| crystal | symmetry | system | method | remark | result |
|---|---|---|---|---|---|
| LaPdAs | I4_1md, no. 109 | - | BEEF-vdW | - | average volume per atom 23.3 Å3/atom |
| Ti2Pt2SiGe | P21/m | at 8 GPa | r2SCAN+SOC | doubtful: the average over energy may be far from the value at the Fermi level itself, and can even change the other way | N(E) within ~0.4 eV of EF 0.370 states/eV per atom |
| In2PbMo2O8 | R-3m, no. 166 | - | MACE-MPA-0 (machine-learned potential) | without LO-TO splitting | maximum zone-center phonon frequency (no LO-TO splitting) 852 cm-1 |
| NaCa2GaO4 | I-42m, no. 121 | - | DFT-HSE06 | - | theoretical direct band gap 4.844 eV |